formula & system & functional & remark & result \\
\hline
aqueous-phase reaction Ti(OH)$_{3}$-OTi(OH)$_{3}$ + H2C2O4 breaking the Ti-O bond (cluster model of TiO$_{2}$) & plus 3 explicit H2O, etchant conc. 1 M, route beginning with attachment of the incoming group to the metal & ωB97M-V/SMD//B3LYP-D4 & this method missed its lab check; no saddle was found, so a constrained structure stands in for it; includes the metal's uptake of water; the metal may hold too few waters; forms with a further bridge, which can be much lower, were left out & ΔG$_{TS2}$ relative to the free reactants (Ti-O bond forming, T = 25 °C) -8.3 kJ mol⁻¹ \\
Ge–O bond cleavage in GeH(SiH$_{3}$)$_{2}$-OH (a cluster model of SiGe) by H$_{3}$PO$_{4}$ in aqueous solution & 3 additional explicit water molecules, 1 M etchant, associative mechanism & LC-ωPBE-D3(BJ)/SMD//B3LYP-D4 & this method missed its lab check; no saddle was found, so a constrained structure stands in for it & Gibbs free energy of TS2 (Ge–O bond cleavage) relative to the separated reactants at 25 °C 8.8 kJ mol⁻¹ \\